{"compound": "YMn6Sn6", "space_group": "P6/mmm", "system": "+2.4% uniaxial strain along [0001], other dimensions held", "method": "SCAN", "magnetization M [μB per atom]": 1.4}
{"compound": "tolbachite (CuCl2)", "method": "rev-vdW-DF2", "magnetization M [μB per atom]": 0.0}
{"compound": "CuFeC2O6", "space_group": "R-3, No. 148", "system": "ε_biax = -0.75% in the (0001) plane", "method": "r²SCAN", "magnetization M [μB per atom]": 0.1}
{"compound": "ScCrH2", "space_group": "Pmmm, No. 47", "method": "GGA-PBEsol", "magnetization M [μB per atom]": 0.5}
{"compound": "Co8GeN", "space_group": "P-42m, No. 111", "method": "PBE+D2", "magnetization M [μB per atom]": 0.9}
{"compound": "Cr2HfZrN4", "space_group": "Cmmm", "system": "-1.5% biaxial strain in the (001) plane", "method": "SCAN", "magnetization M [μB per atom]": 0.7}
{"compound": "Rb2AgMnF6", "space_group": "Fm-3m", "system": "-0.8% uniaxial strain along [111]", "method": "GGA-PBEsol", "magnetization M [μB per atom]": 0.4}
{"compound": "EuRh2Ga", "space_group": "P63/mmc, No. 194", "method": "PBE+U", "magnetization M [μB per atom]": 1.7}